Relaxed structures from a DFT study of the gas-phase oxidative addition CuCp + CH4 → CuH(CH3)Cp

They can include metastable forms and fragments. Learned potentials proposed many of the starting structures.

A free molecule (6 C, 1 Cu and 9 H atoms, triplet), relaxed in ωB97X-D3(BJ):
16
pbc="F F F"
Cu 0.972 0.068 -0.317
C 1.873 0.714 1.336
H 1.404 0.228 2.204
H 2.933 0.437 1.241
H 1.77 1.807 1.392
C -1.26 -1.153 0.469
H -1.388 -1.885 1.267
C -0.985 -1.472 -0.927
H -0.89 -2.478 -1.338
C -0.868 -0.282 -1.638
H -0.679 -0.172 -2.705
C -1.016 0.803 -0.694
H -1.04 1.865 -0.941
C -1.299 0.223 0.606
H -1.458 0.786 1.525
H 1.93 0.508 -1.48
